180° (100) wall between ferroelectric domains of Pca21 orthorhombic HfO2, with the tetragonal pattern kept and the polar layers in register | r²SCAN (remark: not checked against measurements) | wall energy 247.9 mJ/m² | barrier for the whole wall to move one step (with oxygen crossing the cation plane) 999.5 mJ/m² | change in polarization across the wall (with oxygen crossing the cation plane) 138.7 μC/cm²